Q: What does r²SCAN+rVV10 give for a neutral Nb vacancy in NiNb2S6 [C2/m] (27-atom cell, from the pure elements)?
A: The defect formation energy is 6.82 eV.

Q: What does r²SCAN give for a neutral Al vacancy (next to 4 Sb) in Ga2Al3As3Sb2 [Imm2] (30-atom cell, from the pure elements)?
A: The defect formation energy is 2.42 eV.

Q: What does HSE give for barium bromide [P31m]?
A: The calculated largest spacing between adjacent energy levels near the Fermi level is 4.990 eV and the calculated electronic gap between occupied and empty levels is 4.990 eV.

Q: What does TASK give for AgK2Fr3Sb2 [R-3m]?
A: The calculated electronic band gap is 2.54 eV.

Q: What does r²SCAN give for a neutral N interstitial in Ag5Cu4 [P-3m1] (36-atom cell, Cu-rich)?
A: The defect formation energy is 0.89 eV.

Q: What does r²SCAN give for a neutral H interstitial in MgZn2WO6 [R3] (40-atom cell) (remark: doubtful)?
A: The calculated largest spacing between adjacent energy levels near the Fermi level is 2.684 eV.

Task: estimate the HISS result for a (10-10) film of Cs2CaCdI6 (about 7 Å thick, with Cl for the outermost I).
Answer: ionization potential 6.34 eV

Q: What does GGA-PBEsol give for SnRaNa2Se4 [I-42m]?
A: The volume per atom is 30.1 Å³/atom.